Calculated properties

Compound	Functional	Remark	Result
Fe diffusion along the Σ7 (321)[-111] symmetric tilt grain boundary in fcc Al	RPBE	the same calculation in r2SCAN missed its lab check	total activation energy for diffusion along [-111] 1.26 eV; total activation energy for diffusion along [1-45] 1.26 eV
scandium diffusion along the (11-22)[1-100] symmetric tilt grain boundary in hexagonal close-packed ruthenium	DFT (r2SCAN)	this method missed its lab check	total activation energy for diffusion along [1-100] 4.18 eV; total activation energy for diffusion along [11-2-3] 3.61 eV; minimum activation energy over directions, referenced to bulk diffusion -1.20 eV; difference between grain-boundary and bulk activation energies plus segregation energy (lowest-barrier direction) -1.73 eV
bulk diffusion of Co in Cu	r2SCAN+rVV10	the same calculation in r2SCAN missed its lab check	Q (formation + migration) 2.11 eV
P diffusion along the Σ3(112)[1-10] symmetric tilt GB in fcc Rh	RPBE	the same calculation in r2SCAN missed its lab check	total activation energy for diffusion along [1-10] 1.10 eV; total activation energy for diffusion along [11-1] 2.42 eV; minimum activation energy over directions, referenced to bulk diffusion -0.80 eV; difference between grain-boundary and bulk activation energies plus segregation energy (lowest-barrier direction) -2.20 eV
Ru diffusing through the bulk of bcc Mo	RPBE	the same calculation in r2SCAN missed its lab check	Q (formation + migration) 3.50 eV
bulk diffusion of F in Ir	DFT-PBEsol	the same calculation in r2SCAN missed its lab check	Q (formation + migration) 3.27 eV